DFT results

formula, case, functional, "min. nonbonded d(Hf···C), Hf in adsorbate, C in surface [Å]", largest change in d(Hf–Cl) from the free to the adsorbed molecule [Å]
"HfCl4 adsorbed on Si(111), with one CH3 on each top Si atom", "coverage 0.87 per nm², intact", r2SCAN+rVV10, 3.81, 0.004